DFT results

At the DFT (r2SCAN) level, LaMgPbH (P4/nmm) shows a V/N of 22 A^3/atom.